Q: What does PET-MAD-S 1.6 (machine-learned potential) give for Ti3MoAl2 in P-3m1 (remark: without LO-TO splitting)?
A: The highest zone-center phonon is 358 cm⁻¹.

Q: What does DFT (PBEsol) give for Ca2CN2O in R-3m (remark: without LO-TO splitting)?
A: The highest zone-center phonon is 2179 cm⁻¹.

Task: estimate the r²SCAN+D3(BJ) result for BeHF in I212121 (under biaxial strain of -3% in the (100) plane) (remark: without LO-TO splitting).
Answer: highest zone-center phonon 2047 cm⁻¹

Q: What does DFT (PBEsol) give for CuPdAg4 in Pmmm (remark: without LO-TO splitting)?
A: The highest zone-center phonon is 200 cm⁻¹.